{"formula": "BiIn4Te3", "sg": "I4/mmm, no. 139", "case": "(100)-oriented surface", "xc": "PET-MAD, on structures that it relaxed and DFT didn't", "remark": "on (100), O next to In, H to Te", "H2O dissociation barrier starting from the gas-phase molecule, with energies and relaxed structures from a machine-learned interatomic potential [eV]": 0.88, "energy barrier for H2O(ads) dissociation from a machine learning force field (MLFF), with structures optimised by the same model [eV]": 1.34, "energy of the H2O dissociation transition state, optimised and evaluated with a machine-learned interatomic potential [eV]": 0.883, "machine-learned force field (MLFF) energy of side-by-side H2O dissociation products at MLFF-optimized geometries [eV]": 0.44}